When the gas-phase reaction Si(CH3)2(N(CH3)2)2 + cyclo[NHSiH2NHSiH2] → Si(CH3)2(N(CH3)2)(cyclo[NSiH2NHSiH2]) + HN(CH3)2 (second reactant: a molecular model of a silazane ring of two Si; surface modeled: silicon nitride) is calculated with r2SCAN-D4//ωB97X-D3(BJ) (remark: not checked against measurements; a structure keeps a stray imaginary mode), the Δ<sub>r</sub>H(298 K) is -28.2 kJ/mol.
When the reaction HfCpCl3 → Hf(C5H5)Cl2* + Cl* (HfCpCl3 = trichloro(cyclopentadienyl)hafnium) at a full inhibitor layer of acetylacetone (enol) (bound by Hacac → C5H7O2* + ½ H2; 2.7 per nm²), less one molecule per cell, on pristine W(110) (lateral cell area: 1.48 nm²) is calculated with r2SCAN+rVV10 (remark: not checked against measurements), the energy of the transition state with respect to the separated reactants is -2.21 eV, the activation energy E<sub>a</sub> referenced to the adsorbed state is 0.34 eV and the ΔE, separated reactants → adsorbed products is -2.38 eV.
We ran r2SCAN meta-GGA on interstitial hydrogen in amorphous indium zinc oxide (In:Zn = 1:1) (charge +1 (hydroxyl), O–In bond lengths 2.19, 2.27 and 2.29 Å, H to next O 1.81 Å) (remark: a learned potential made the glass; this method's wavenumbers just missed their lab check) and found that its O-H stretching vibration wavenumber without anharmonic correction is 3303 cm^-1, its R_O-H is 0.987 Å and its Bader charge of H is 0.62 e.
When electron-impact cracking of SiHClI gas to SiHI⁺ + Cl + 2e⁻ is calculated with ωB97M-V//ωB97X-D3(BJ) (remark: not checked against measurements), the thermochemical threshold at 0 K is 12.04 eV.
When randomly distributed H interstitials in RhAl (rhodium aluminide) (Pm-3m, cubic) (c = 2.8/100 per lattice site, no phonons, direction-averaged) is calculated with LDA + Kubo-Greenwood on PBEsol geometries (remark: not checked against measurements), the ρ<sub>0</sub> is 14.6 uOhm cm and the ρ<sub>res</sub>/c (c = defect concentration) is 5.2 μΩ cm per % of sites.
We ran transition-state theory on HSE06-D3(BJ)//r2SCAN+rVV10 on the reaction [C2H5S]* + Mo(CO)6 → [C2H5S]Mo(CO)5* + CO at a full inhibitor layer of ethanethiol (bound by EtSH + OH* → C2H5S* + H2O; 4.5 per nm²), less one molecule per cell, on amorphous Al<sub>2</sub>O<sub>3</sub> surface with an OH density of 7.2 nm⁻² (1.11 nm² supercell, gas pressure 10 Pa) (remark: not checked against measurements; one patch of a glass that a learned potential made; the slab has a lower form; with estimated vibrations) and found that its log10 of the net rate per site in s⁻¹ at 150 °C, ignoring competing reactions is -7.5, its log10 of the net rate per site in s⁻¹ at 250 °C, ignoring competing reactions is -6.0 and its log10 of the net rate per site in s⁻¹ at 350 °C, ignoring competing reactions is -5.0.
We ran r2SCAN meta-GGA on monoclinic zirconium(IV) oxide (P2<sub>1</sub>/c, monoclinic) and found that its highest phonon frequency ν<sub>max</sub> is 24.2 THz and its direction-averaged v<sub>LA</sub> is 7.67 km s⁻¹.
We ran HISS on the N dopant at the O site of amorphous In-Ga-O with cation ratio In:Ga = 1:5 (on a fourfold-coordinated O site with Ga neighbors at 1.89, 1.93, 2.06 and 2.28 Å in the defect-free host) (remark: a learned potential made the glass; not checked against measurements, and a related check on crystals missed; a single hole may be bound too weakly; one site in one model) and found that its (1-/0) charge transition level below the CBM is 1.56 eV and its (1-/0) charge transition level above the VBM is 2.62 eV.
When electron-impact cracking of IrF<sub>3</sub> gas to IrF<sub>2</sub>⁺ + F + 2e⁻ is calculated with ωB97M-V//ωB97X-D3(BJ) (remark: not checked against measurements), the thermochemical threshold at 0 K is 13.69 eV.
We ran PBE0-D3(BJ)//ωB97X-D3(BJ) on the gas-phase dissociative electron attachment e⁻ + HfF4(NHMe2) → HfF3(NHMe2) + F⁻ (remark: not checked against measurements) and found that its thermochemical threshold at 0 K is 3.63 eV.
We ran transition-state theory on r2SCAN+rVV10 on the reaction Hf(NEtMe)4 → C12H31HfN4* + H* (by C-H scission; Hf(NEtMe)4 = tetrakis(ethylmethylamido)hafnium) at a full inhibitor layer of acetylacetone (enol) (bound by Hacac → C5H7O2* + ½ H2; 2.7 per nm²), less one molecule per cell, on pristine Cu(111) (1.48 nm² supercell, gas pressure 10 Pa) (remark: not checked against measurements; from a constrained structure, not a true saddle; the inhibitors move aside, over an unknown barrier; with estimated vibrations) and found that its log10 of the first-order pre-exponential factor for reaction of the adsorbed species in s⁻¹ at 250 °C is 12.4 and its common logarithm of the forward reaction rate coefficient (per second, from the adsorbed state) at 250 °C is 3.3.
We ran HSE06 ΔSCF on r2SCAN+rVV10 geometries on an N atom (in C6H18N3Si; bonded to 2 C and Si; accepting an H bond from O) of the adsorbed product of the step O-H* + SiH(NMe2)3 → O-Si(NMe2)3* + H2 on α-cristobalite SiO<sub>2</sub>(101) with 4.9 Q³ silanols/nm² (surface concentration Γ = 0.61 nm⁻²) (remark: not checked against measurements; the product may have lower forms) and found that its N 1s CLS (ref.: N bonded to 2 C and Si in SiH(NMe2)3 gas) is 0.59 eV.
When tetragonal (P42/nmc) Hf0.5Zr0.5O2 with La on 18.8% of the cation sites and compensating vacancies on 4.69% of the O sites (stress-free, one quasi-random Hf13Zr13La6O61 cell) is calculated with HSE06 hybrid DFT (remark: not checked against measurements; the tetragonal cell is distorted, and is tetragonal only on average; nearer to cubic than to tetragonal), the computed VBM–CBM gap (counting any defect levels) is 5.2 eV.
We ran HSE06 on r2SCAN geometries on an O atom (bonded to 1 In and 3 Zn; 3.99 Å from the defect) at interstitial H (charge +1; as a hydroxyl; nearest metals Zn at 2.4 Å, Zn at 2.5 Å, In at 2.6 Å, Zn at 2.7 Å and Zn at 3.0 Å) in a-In–Ga–Zn–O with cation ratio In:Ga:Zn = 1:3:2 (remark: such values missed their lab check; a learned potential made the glass) and found that its NQCC C_Q for ¹⁷O is -3.33 MHz.
We ran PBEsol (partly with r2SCAN force constants) + T-matrix and Boltzmann transport on the Pb<sub>C</sub> defect in zincblende carborundum (charge state 0, 1×10²⁰ defects per cm³) (remark: the same calculation in r2SCAN missed its lab check) and found that its average defect scattering rate of 2 THz phonons from mass contrast alone is 6.8 ns⁻¹, its average defect scattering rate of 3 THz phonons from mass contrast alone is 130 ns⁻¹, its average defect scattering rate of 4 THz phonons from mass contrast alone is 790 ns⁻¹, its average defect scattering rate of 6 THz phonons from mass contrast alone is 100 ns⁻¹, its average defect scattering rate of 8 THz phonons from mass contrast alone is 64 ns⁻¹ and its average defect scattering rate of 12 THz phonons from mass contrast alone is 95 ns⁻¹.
When the dissociation of adsorbed C<sub>2</sub>H<sub>5</sub> into adsorbed CH<sub>3</sub>CH and H on Ru(10-15) is calculated with rev-vdW-DF2, the d(C–H) at the transition state for the bond being cleaved is 1.61 Å, the absolute value of the transition-state imaginary frequency, frozen slab is 826 cm^-1, the net atomic Bader charges summed over the adsorbate in the transition state is -0.30 e and the ΔE<sub>ZPE</sub>‡ for the forward reaction is -0.10 eV.